Relaxed structures from a DFT study of Cu on Ga's site next to Si on Ga's site in GaAs (F-43m)

They can include metastable forms, forms that only their symmetry keeps from distorting, and reference structures, such as a clean host or a free molecule. Many lattices were held, and may come from another functional. Learned potentials proposed many of the starting structures, and made any amorphous part.

A supercell with the defect (108 As, 1 Cu, 106 Ga and 1 Si atoms, charge -1), relaxed in r2SCAN:
216
Lattice="0 0 -17.0037 17.0042 0 0 0 -17.0043 0" pbc="T T T"
Ga 5.67 -11.336 -16.999
Ga 5.672 -5.672 -16.98
Ga 11.336 -5.67 -16.999
Cu 0.02 -0.02 -17
Ga 2.801 -14.188 -16.948
Ga 14.188 -2.801 -16.947
As 1.353 -15.627 -15.652
As 15.627 -1.353 -15.652
As 7.067 -15.601 -15.589
As 12.771 -15.59 -15.59
As 9.918 -12.759 -15.589
As 15.59 -12.771 -15.59
As 4.256 -12.745 -15.588
As 1.415 -9.924 -15.588
As 7.088 -9.918 -15.587
As 12.759 -9.918 -15.589
As 4.25 -7.092 -15.586
As 9.917 -7.088 -15.587
As 15.6 -7.067 -15.589
As 7.092 -4.251 -15.586
As 12.745 -4.256 -15.588
As 1.445 -4.191 -15.629
As 4.191 -1.445 -15.629
As 9.924 -1.415 -15.588
Ga 2.762 -16.944 -14.206
Ga 0.047 -14.195 -14.198
Ga 5.66 -14.169 -14.17
Ga 11.35 -14.183 -14.183
Ga 14.183 -11.35 -14.183
Ga 2.836 -11.34 -14.166
Ga 8.506 -11.341 -14.172
Ga 0.001 -8.501 -14.176
Ga 5.672 -8.508 -14.165
Ga 11.341 -8.506 -14.172
Ga 8.508 -5.672 -14.165
Ga 14.169 -5.66 -14.169
Ga 2.848 -5.649 -14.189
Ga 5.649 -2.849 -14.189
Ga 11.34 -2.836 -14.166
Ga 16.944 -2.762 -14.207
Ga 8.501 -0.002 -14.176
Ga 14.196 -0.047 -14.198
As 4.252 -15.601 -12.763
As 9.919 -15.589 -12.757
As 15.588 -15.588 -12.773
As 7.086 -12.755 -12.754
As 12.756 -12.756 -12.757
As 1.415 -12.749 -12.75
As 4.251 -9.918 -12.752
As 9.921 -9.921 -12.754
As 15.588 -9.919 -12.757
As 1.417 -7.067 -12.77
As 7.085 -7.085 -12.751
As 12.755 -7.085 -12.754
As 9.918 -4.251 -12.752
As 15.601 -4.252 -12.764
As 1.41 -1.41 -12.767
As 7.067 -1.417 -12.77
As 12.749 -1.415 -12.75
As 4.247 -4.247 -12.75
Ga 16.997 -16.997 -11.35
Ga 5.664 -16.999 -11.338
Ga 2.834 -14.174 -11.348
Ga 8.504 -14.172 -11.339
Ga 14.182 -14.182 -11.35
Ga 0.005 -11.335 -11.336
Ga 5.668 -11.339 -11.335
Ga 11.341 -11.341 -11.34
Ga 2.834 -8.492 -11.346
Ga 8.505 -8.505 -11.335
Ga 14.172 -8.504 -11.339
Ga 5.668 -5.668 -11.335
Ga 11.339 -5.667 -11.335
Ga 16.999 -5.664 -11.338
Ga 2.818 -2.818 -11.345
Ga 8.492 -2.834 -11.346
Ga 14.174 -2.833 -11.348
Ga 11.335 -0.005 -11.336
As 1.415 -15.587 -9.923
As 7.085 -15.588 -9.92
As 12.755 -15.588 -9.921
As 4.25 -12.756 -9.921
As 9.92 -12.754 -9.92
As 15.588 -12.755 -9.922
As 1.419 -9.912 -9.921
As 7.085 -9.919 -9.918
As 12.754 -9.92 -9.92
As 4.25 -7.083 -9.92
As 9.919 -7.085 -9.918
As 15.588 -7.085 -9.919
As 1.415 -4.248 -9.922
As 7.083 -4.25 -9.92
As 12.756 -4.25 -9.921
As 4.248 -1.416 -9.922
As 9.912 -1.419 -9.921
As 15.587 -1.415 -9.923
Ga 2.829 -17.002 -8.503
Ga 0 -14.173 -8.5
Ga 5.665 -14.171 -8.502
Ga 11.34 -14.172 -8.504
Ga 2.832 -11.339 -8.5
Ga 8.503 -11.338 -8.502
Ga 14.172 -11.34 -8.504
Ga -0.001 -8.503 -8.504
Ga 5.666 -8.503 -8.501
Ga 11.338 -8.503 -8.502
Ga 2.831 -5.664 -8.505
Ga 8.503 -5.666 -8.501
Ga 14.171 -5.665 -8.501
Ga 5.664 -2.831 -8.505
Ga 11.339 -2.832 -8.5
Ga 17.002 -2.83 -8.503
Ga 8.502 0.001 -8.504
Ga 14.173 0 -8.5
As 4.247 -15.587 -7.083
As 9.918 -15.587 -7.088
As 15.59 -15.59 -7.079
As 1.418 -12.759 -7.078
As 7.084 -12.753 -7.085
As 12.754 -12.754 -7.086
As 4.249 -9.916 -7.081
As 9.919 -9.919 -7.085
As 15.587 -9.918 -7.088
As 1.418 -7.086 -7.088
As 7.084 -7.084 -7.084
As 12.753 -7.084 -7.085
As 4.251 -4.251 -7.088
As 9.916 -4.249 -7.081
As 15.587 -4.248 -7.083
As 1.415 -1.415 -7.084
As 7.086 -1.418 -7.088
As 12.759 -1.419 -7.078
Ga 5.673 -17.002 -5.675
Ga 11.339 -16.999 -5.668
Ga 8.503 -14.17 -5.667
Ga 14.169 -14.169 -5.661
Ga 5.663 -11.34 -5.664
Ga 11.338 -11.338 -5.667
Ga 16.999 -11.339 -5.668
Ga 2.83 -8.498 -5.659
Ga 8.502 -8.502 -5.666
Ga 14.17 -8.503 -5.667
Ga 5.665 -5.665 -5.667
Ga 11.34 -5.663 -5.664
Ga 17.002 -5.673 -5.675
Ga 2.835 -2.835 -5.673
Ga 8.498 -2.83 -5.659
Ga 2.822 -14.192 -5.643
Ga 14.193 -2.822 -5.643
Ga 0.003 -0.003 -5.646
As 7.084 -15.585 -4.251
As 12.752 -15.591 -4.253
As 9.919 -12.753 -4.251
As 15.591 -12.752 -4.253
As 1.417 -9.922 -4.25
As 12.753 -9.919 -4.25
As 15.585 -7.084 -4.251
As 1.413 -4.253 -4.264
As 4.253 -1.413 -4.264
As 9.922 -1.417 -4.25
As 1.413 -15.606 -4.212
As 4.247 -12.755 -4.248
As 7.083 -9.919 -4.25
As 4.251 -7.075 -4.24
As 9.919 -7.083 -4.25
As 7.075 -4.251 -4.24
As 12.755 -4.247 -4.248
As 15.606 -1.413 -4.212
Ga 8.51 -16.997 -2.837
Ga 14.204 -16.952 -2.797
Ga 5.659 -14.176 -2.828
Ga 11.345 -14.168 -2.835
Ga 16.951 -14.204 -2.797
Ga 2.82 -11.351 -2.822
Ga 8.502 -11.338 -2.832
Ga 14.169 -11.345 -2.835
Ga 5.663 -8.505 -2.831
Ga 11.338 -8.502 -2.832
Ga 16.997 -8.51 -2.837
Ga 2.806 -5.663 -2.836
Ga 8.505 -5.663 -2.831
Ga 14.176 -5.659 -2.828
Ga 0.051 -2.833 -2.797
Ga 5.663 -2.806 -2.836
Ga 11.352 -2.82 -2.822
Ga 2.833 -0.051 -2.797
As 15.66 -15.66 -1.358
As 4.231 -15.577 -1.415
As 9.924 -15.588 -1.416
As 1.413 -12.77 -1.415
As 7.083 -12.754 -1.417
As 12.757 -12.757 -1.412
As 4.249 -9.923 -1.418
As 9.916 -9.916 -1.416
As 15.588 -9.924 -1.416
As 1.414 -7.09 -1.418
As 7.077 -7.077 -1.418
As 12.754 -7.083 -1.417
As 4.229 -4.229 -1.383
As 9.923 -4.249 -1.418
As 15.577 -4.231 -1.414
As 7.09 -1.414 -1.418
As 12.771 -1.413 -1.415
As 1.405 -1.405 -1.327
Si 2.815 -2.814 -0.052
Ga 8.496 -14.18 -0.002
Ga 14.214 -14.214 -0.047
Ga -0.001 -11.357 0
Ga 11.34 -11.34 -0.005
Ga 2.831 -8.512 0
Ga 8.498 -8.498 0.001
Ga 14.18 -8.496 -0.002
Ga 0 -5.646 -0.032
Ga 8.512 -2.831 0
Ga 5.646 0 -0.033
Ga 11.357 0.001 0
